First-principles data

[PBEsol] Ca1 O2 S2 Sr3 (space group Cmmm): hole effective mass (harmonic mean over directions) = 0.776 mₑ, modulus of rigidity (Hill average) = 42.40 GPa, isotropic Young's modulus in the Voigt–Reuss–Hill (VRH) scheme = 104.6 GPa, highest Gamma-point phonon wavenumber of the calculated cell = 334.9 cm^-1, νH = 0.234, isotropic aggregate VP = 5.629 km s⁻¹
[PBEsol] calcium scandate (space group Fd-3m): hole effective mass (harmonic mean over directions) = 1.516 mₑ, modulus of rigidity (Hill average) = 50.77 GPa, isotropic Young's modulus in the Voigt–Reuss–Hill (VRH) scheme = 136.3 GPa, C11 = 181.6 GPa, C12 = 124.8 GPa, C44 = 74.93 GPa